First-principles data

We ran r²SCAN on InRhYb in Pnma, No. 62 and found that its N(E_F) with SOC is 2.04 per eV per atom.